| Formula | Symmetry | System | Method | Remark | Equilibrium E_a for W-vacancy-assisted diffusion from the ground-state site, W-rich [eV] | Equilibrium E_a for W-vacancy-assisted diffusion from the ground-state site, C-rich [eV] |
|---|---|---|---|---|---|---|
| WC | P6̄m2 | Fe solute, rich limits from the elemental reference phases or the onset of spontaneous vacancy formation, neglecting secondary compound phases | optB86b-vdW on r2SCAN geometries | the same calculation in r2SCAN missed its lab check | 10.04 | 9.55 |